Relaxed structures from a DFT study of a Ga vacancy near the interface of Al2O3 on Ga-terminated GaAs(001)

They can include metastable forms and reference structures, such as a clean host or a free molecule. Learned potentials proposed many of the starting structures, and made any amorphous part.

A periodic cell (Al112As96Ga111H4O190, charge -3), relaxed in HSE06:
513
Lattice="11.3358 11.3358 0 -11.3358 11.3358 0 -0.0466 0.1965 31.2178" pbc="T T T"
Ga 8.665 8.691 0.148
O 1.731 4.079 0.226
Ga -2.668 8.694 0.154
Ga -8.768 8.825 0.217
Ga 2.574 8.821 0.224
O 1.738 15.422 0.228
Ga -11.203 11.253 0.314
Ga 0.137 11.251 0.319
Ga -3.172 14.09 0.258
Ga 8.168 14.08 0.253
Ga -5.536 16.839 0.321
Ga 5.806 16.839 0.324
Ga -6.076 11.811 0.483
Ga 5.264 11.805 0.474
Ga 2.858 2.906 0.972
Ga 2.865 14.24 0.964
As -1.519 4.291 1.381
As -1.519 15.631 1.38
As 1.258 7.151 1.466
As -4.262 7.264 1.487
As 7.069 7.263 1.485
As 1.258 18.491 1.463
As -1.439 10.047 1.738
As 9.893 10.048 1.732
As -7.239 10.056 1.696
As 4.102 10.055 1.698
As -9.995 12.667 1.915
As 1.347 12.669 1.913
As -4.374 12.8 1.869
As 6.964 12.794 1.865
As 4.368 4.439 1.953
As 4.372 15.773 1.95
Ga -2.869 5.734 2.927
Ga -2.872 17.073 2.926
Ga -0.118 2.962 2.997
Ga 2.693 5.846 3.042
Ga -5.726 8.605 2.999
Ga 5.611 8.605 3.008
Ga -0.115 14.299 2.992
Ga 2.693 17.179 3.032
Ga -0.035 8.526 3.062
Ga -0.038 19.864 3.056
Ga -2.888 11.375 3.192
Ga 8.447 11.373 3.195
Ga -8.548 11.345 3.302
Ga 2.792 11.345 3.304
Ga -5.639 14.298 3.336
Ga 5.701 14.294 3.332
As 1.329 4.346 4.45
As -1.479 7.114 4.45
As 1.331 15.684 4.442
As -1.482 18.455 4.446
As -1.492 1.555 4.505
As -7.17 7.225 4.452
As 4.164 7.225 4.463
As -4.336 9.952 4.527
As 7.002 9.953 4.533
As -1.49 12.892 4.5
As -4.197 4.424 4.568
As 1.331 9.915 4.585
As -7.132 12.839 4.619
As 4.211 12.839 4.618
As -4.201 15.763 4.569
As 1.325 21.253 4.583
Ga -0.059 5.742 5.927
Ga -5.743 5.799 5.897
Ga 5.595 5.801 5.912
Ga -2.889 8.529 5.918
Ga 8.446 8.527 5.926
Ga -0.074 11.429 5.917
Ga 11.256 11.427 5.923
Ga 2.738 14.281 5.943
Ga -0.062 17.079 5.914
Ga -2.862 2.939 5.99
Ga 2.736 2.945 5.953
Ga 2.793 8.572 5.999
Ga -5.707 11.404 5.993
Ga 5.628 11.403 6.003
Ga -2.859 14.279 5.983
Ga 2.79 19.904 5.983
As 4.19 4.362 7.328
As -1.479 9.986 7.317
As 9.851 9.992 7.325
As 1.345 12.829 7.349
As 4.196 15.7 7.318
As 1.336 1.493 7.359
As -1.45 4.338 7.387
As 1.36 7.143 7.368
As -4.325 7.162 7.363
As 7.011 7.168 7.37
As -7.145 9.997 7.387
As 4.2 9.995 7.397
As -4.292 12.848 7.366
As 7.048 12.848 7.377
As -1.448 15.68 7.377
As 1.357 18.487 7.355
Ga -0.072 2.897 8.815
Ga -2.904 5.734 8.796
Ga 2.805 5.765 8.804
Ga -5.721 8.589 8.806
Ga -0.045 8.6 8.784
Ga 5.62 8.589 8.837
Ga -8.575 11.412 8.801
Ga -2.866 11.411 8.762
Ga 2.768 11.418 8.804
Ga 8.446 11.389 8.791
Ga -0.06 14.242 8.79
Ga -5.734 14.273 8.774
Ga 5.592 14.267 8.774
Ga -2.899 17.074 8.795
Ga 2.791 17.093 8.775
Ga -0.059 19.928 8.779
As 1.369 4.323 10.165
As -1.485 7.174 10.177
As 4.196 7.176 10.233
As -4.282 10.013 10.18
As 1.381 9.979 10.228
As 7.044 10.013 10.213
As -7.144 12.834 10.178
As -1.468 12.809 10.202
As 4.205 12.836 10.182
As 9.849 12.801 10.222
As -4.323 15.665 10.211
As 1.376 15.666 10.155
As 7.015 15.657 10.22
As -1.49 18.525 10.175
As 4.179 18.525 10.214
As 1.348 21.337 10.236
Ga -0.04 17.1 11.545
Ga 2.755 2.903 11.597
Ga -5.726 5.782 11.631
Ga -0.028 5.766 11.577
Ga -2.882 8.596 11.621
Ga -5.689 11.436 11.596
Ga -0.022 11.425 11.641
Ga -2.912 14.214 11.62
Ga 2.756 14.235 11.576
Ga 5.694 5.836 11.681
Ga 8.376 8.51 11.668
Ga 2.867 8.65 11.742
Ga 5.542 11.354 11.657
Ga 11.253 11.402 11.697
Ga 8.379 14.165 11.661
Ga 2.771 19.928 11.694
As -1.457 4.299 12.924
As 4.157 4.34 12.936
As -1.428 15.654 12.927
As 1.38 7.106 13.037
As -1.431 9.968 13.04
As -7.077 10.051 13.04
As 4.148 15.68 12.963
As 1.355 1.525 13.068
As -4.341 7.246 13.053
As 9.823 9.96 13.072
As -4.329 12.81 13.091
As 1.41 12.836 13.053
As 6.972 12.758 13.117
As 1.321 18.47 13.057
As 6.876 7.356 13.167
As 4.439 9.846 13.169
Ga -2.891 17.151 14.165
Ga -2.855 5.735 14.276
Ga 2.963 11.369 14.337
Ga -5.838 14.306 14.409
Ga -0.023 14.316 14.406
Ga 5.476 14.258 14.418
Ga -0.108 2.961 14.469
Ga 2.794 5.655 14.5
Ga 0.035 8.578 14.471
Ga -2.868 11.336 14.467
Ga -8.462 11.498 14.456
Ga 2.792 17.06 14.456
Ga -0.077 19.91 14.512
Ga -5.746 8.656 14.591
Ga 8.35 11.239 14.593
As 4.271 7.208 15.544
As -4.305 15.771 15.578
As 6.946 15.788 15.619
As -1.465 7.054 15.787
As 1.65 9.902 15.778
As -9.777 9.958 15.784
As -1.407 12.819 15.772
As 9.809 12.817 15.82
As -1.541 18.382 15.846
As 1.378 15.657 15.949
As 4.028 18.594 15.88
As 1.309 4.294 15.964
As 6.931 9.857 16.025
As 4.106 12.907 15.96
As -7.218 12.992 16
As -4.188 9.983 16.073
Ga 0.273 11.48 16.937
Ga -3.069 14.212 16.864
Ga 8.12 14.181 16.936
Ga 5.605 5.833 17.001
Ga -11.153 11.526 16.972
Ga -5.665 5.953 17.073
Ga 5.783 11.617 17.221
Ga -5.495 11.743 17.212
Ga 0.121 5.984 17.343
Ga 2.863 8.065 17.26
Ga 0.155 17.328 17.298
Ga -3.196 19.475 17.338
Ga -2.961 8.097 17.37
Ga 2.418 14.005 17.532
Ga 2.34 2.724 17.592
Ga 2.669 19.935 17.687
O -4.586 7.312 17.926
O 1.049 7.601 17.872
O -4.3 13.107 17.885
O 0.933 19.01 17.924
O 6.625 7.171 17.973
O 6.86 13.114 17.955
H -6.325 16.091 18.041
O -10.066 12.566 18.183
O 1.295 12.578 18.174
H 5.046 16.37 18.185
O -0.248 10.488 18.418
O -2.568 15.001 18.441
O -0.161 21.731 18.442
O -2.75 3.67 18.505
O 4.629 11.067 18.642
O 4.156 8.295 18.652
O -6.998 8.389 18.704
O -6.497 11.229 18.702
O -1.691 8.079 18.8
Al -0.238 20.019 18.797
O -0.17 5.065 18.935
Al 0.187 8.827 18.866
O -0.024 16.412 18.915
O -1.896 19.316 18.876
O 2.754 3.882 19.015
O 2.87 15.102 18.999
O -8.99 10.009 19.201
O 1.946 9.899 19.449
Al 5.784 7.595 19.541
Al -5.366 7.735 19.549
Al -10.214 11.29 19.534
Al -3.75 13.786 19.477
Al 7.446 13.769 19.54
Al 0.994 11.393 19.573
Al -1.42 3.873 19.711
Al 3.662 9.605 19.748
Al -1.27 15.223 19.67
Al -7.31 9.776 19.8
Al 5.18 11.861 20.05
Al -6.973 15.406 20.032
Al 1.287 4.72 20.108
Al -6.091 12.148 20.106
O -4.905 15.108 20.066
Al 4.345 15.063 20.113
O 6.255 15.115 20.138
Al 1.434 16.076 20.088
O 4.891 6.022 20.217
O 0.258 3.135 20.345
O 1.808 6.546 20.316
O -3.806 7.001 20.321
O 6.871 11.968 20.317
O -4.382 12.108 20.336
O 9.037 13.614 20.348
O -2.186 13.678 20.341
O 2.007 17.893 20.281
O -6.129 6.297 20.44
O 0.363 14.522 20.369
O -4.001 18.211 20.409
Al -2.263 7.766 20.487
O 6.089 9.218 20.498
O -5.248 9.354 20.492
O -0.065 8.559 20.647
Al -2.46 18.99 20.568
O 0.044 19.921 20.577
O 4.361 13.337 20.656
O -6.976 13.589 20.664
Al -4.269 5.346 20.783
O -0.462 11.317 20.801
O 10.895 11.272 20.785
Al -4.076 16.51 20.806
O -2.396 4.886 20.89
O -2.247 16.268 20.855
Al 3.415 6.605 21.033
O -9.482 12.228 20.992
O 1.819 12.255 21.03
Al 3.601 18.101 21.006
O 8.763 9.336 21.116
O -2.568 9.406 21.108
O 3.763 8.355 21.155
O -7.559 8.534 21.216
Al 7.34 10.432 21.214
Al -3.973 10.528 21.224
O 4.182 10.837 21.159
O -7.033 11.059 21.192
O 3.227 15.932 21.242
O 3.082 4.645 21.278
Al 9.709 12.436 21.35
Al -1.605 12.498 21.388
Al 0.684 18.42 21.379
Al 0.52 7.021 21.458
Al -0.917 9.826 21.608
O 0.373 16.659 21.638
Al -0.904 21.101 21.569
Al 0.864 2.194 21.657
O 0.246 5.237 21.673
Al 0.909 13.59 21.711
Al 3.385 12.351 21.779
Al -7.946 12.55 21.798
O -1.43 7.126 22.067
O -1.436 18.482 22.053
Al 4.997 9.231 22.162
Al -6.306 9.323 22.249
O 8.546 11.55 22.231
O -2.758 11.603 22.264
Al -1.424 5.252 22.386
Al -1.295 16.63 22.372
O -4.561 5.263 22.55
O -4.582 16.523 22.521
O -0.595 1.823 22.624
O -0.562 13.209 22.647
O 2.135 2.744 22.803
O 6.448 10.298 22.846
O 3.53 6.503 22.925
O -4.849 10.361 22.867
O 2.14 14.146 22.853
O 3.556 17.887 22.886
Al 2.98 4.469 23.029
O 1.039 7.65 23.048
O 6.007 7.85 23.033
O -5.304 7.916 23.049
Al 3.004 15.845 23.009
O 1.086 19.041 23.002
O -2.341 3.847 23.343
Al -5.935 6.219 23.3
Al 5.384 6.163 23.315
O -0.577 9.711 23.343
O -4.648 13.456 23.281
O 6.658 13.456 23.253
O -2.297 15.216 23.323
O -0.586 21.011 23.317
O 3.987 12.145 23.423
O -7.362 12.227 23.457
Al -4.087 15.139 23.514
Al 7.203 15.15 23.489
O -7.592 9.434 23.633
O 3.697 9.377 23.579
O -6.708 15.683 23.631
O 4.648 15.716 23.604
Al 7.64 11.674 23.747
Al -0.699 7.601 23.832
Al 2.651 7.883 23.77
Al -3.675 11.705 23.775
Al -0.663 18.972 23.793
Al 2.684 19.269 23.762
Al -1.517 2.448 23.996
O -0.745 5.813 24.035
Al -1.488 13.821 24.022
O -0.663 17.176 24.012
Al -4.201 8.895 24.09
Al 7.092 8.871 24.064
Al 5.315 12.956 24.245
O -9.859 12.03 24.267
O 1.502 12.038 24.274
Al -6.002 12.977 24.274
Al 3.077 10.87 24.445
Al 0.385 10.69 24.482
Al -8.263 10.92 24.451
Al 0.37 22.007 24.458
Al 1.52 2.569 24.593
O 2.02 4.428 24.553
O -3.091 10.213 24.599
O 8.216 10.182 24.57
Al 1.551 13.944 24.611
O 2.055 15.818 24.562
O -2.563 7.828 24.686
O -2.563 19.143 24.683
O 8.742 12.718 24.837
O -2.569 12.754 24.859
O -0.195 3.071 24.958
O -9.578 9.72 25.014
O 1.756 9.711 25.036
O -0.165 14.446 24.974
O -6.044 6.299 25.06
O 5.302 6.273 25.074
O 6.4 11.841 25.199
O -4.918 11.853 25.221
O 6.797 15.54 25.156
O -4.509 15.553 25.161
Al -0.486 4.789 25.392
Al -6.324 15.791 25.412
Al 4.994 15.8 25.378
Al -0.442 16.168 25.39
O 2.322 7.181 25.467
Al -1.844 9.389 25.5
O -6.642 13.989 25.539
O 4.638 13.983 25.478
O 2.347 18.546 25.453
Al -1.865 20.712 25.476
O -0.32 8.169 25.575
O -5.219 8.969 25.631
O 6.093 8.952 25.616
O -0.308 19.513 25.551
O -0.724 10.786 25.835
O -0.744 22.114 25.806
O -7.352 11.409 25.933
O 3.981 11.389 25.92
Al 2.234 5.455 26
Al 2.264 16.828 26.009
Al 1.333 8.464 26.217
Al 1.339 19.814 26.203
O -1.955 5.122 26.341
Al -5.485 7.34 26.324
Al 5.854 7.328 26.33
O -1.928 16.474 26.32
O 2.021 2.299 26.361
Al -5.692 10.538 26.365
Al 5.639 10.525 26.354
Al -3.548 12.496 26.422
Al 7.779 12.489 26.404
O 2.022 13.643 26.374
Al -2.376 7.106 26.494
Al -2.369 18.442 26.481
O 3.745 4.872 26.638
Al -7.639 13.072 26.598
Al 3.692 13.057 26.58
O 3.77 16.22 26.641
Al -3.744 4.57 26.7
O 0.615 5.222 26.722
Al -3.721 15.916 26.713
O 0.642 16.595 26.733
O -4 6.508 26.801
O -3.99 17.846 26.813
O -3.418 14.123 27.048
O 7.915 14.116 27.037
O -2.451 8.915 27.098
O -2.451 20.253 27.086
Al 10.523 11.075 27.535
O -6.715 7.246 27.582
O 4.615 7.238 27.579
Al -0.805 11.086 27.561
O -4.66 11.501 27.614
O 6.671 11.493 27.597
O 2.081 9.013 27.748
O 2.082 20.357 27.738
Al 0.853 2.293 27.754
O 4.824 9.842 27.834
O -6.513 9.852 27.84
O -2.266 12.023 27.805
O 9.063 12.013 27.791
Al 0.857 13.637 27.767
O -5.293 15.875 27.784
O 6.058 15.867 27.802
O -0.668 3.154 27.981
O -1.398 6.913 27.988
O -10.653 11.887 28.002
O 0.69 11.895 28.024
O -0.662 14.506 27.988
O -1.389 18.257 27.979
Al -0.944 5.17 28.084
Al -0.925 16.521 28.077
Al 4.5 5.544 28.25
O -6.993 13.022 28.214
O 4.347 13.015 28.193
Al 4.522 16.884 28.256
Al -2.327 2.654 28.42
Al -7.596 8.55 28.374
Al 3.741 8.543 28.378
Al -2.323 14.001 28.427
O -0.328 9.701 28.515
O -0.33 21.036 28.501
Al 4.836 11.321 28.749
O -2.717 15.863 28.723
Al -1.679 19.883 28.749
O -2.703 4.508 28.753
Al -1.676 8.545 28.758
Al -6.504 11.327 28.76
Al -9.92 10.355 28.9
Al 1.424 10.354 28.91
O 1.853 2.833 29.1
O 3.031 5.374 29.107
O 1.863 14.175 29.106
O 3.05 16.709 29.111
Al -3.643 11.461 29.212
Al 7.694 11.454 29.199
Al -4.377 4.863 29.286
O -8.32 11.296 29.27
O 3.024 11.296 29.266
Al -4.393 16.204 29.274
Al -8.21 13.053 29.523
Al 3.138 13.055 29.512
O 0.097 5.342 29.566
O 0.106 16.686 29.565
O -5.639 6.038 29.73
O 5.675 6.031 29.726
O -2.915 9.848 29.711
O 8.419 9.84 29.701
Al 1.708 4.57 29.773
Al 1.721 15.915 29.775
O -3.043 13.193 29.875
O 8.291 13.18 29.868
O -7.834 8.484 30.048
O 3.509 8.484 30.053
O -5.329 11.459 30.076
O 6.009 11.454 30.065
H -0.559 0.968 30.4
H -0.563 12.298 30.406
O -1.553 7.723 30.458
O -1.555 19.058 30.452
O 1.185 10.151 30.694
O 1.175 21.485 30.686
O -4.425 15.569 30.906
O 6.909 15.561 30.916
O -7.408 13.303 31.044
O 3.937 13.304 31.035
Ga -0.476 6.254 31.127
Ga -0.475 17.595 31.126
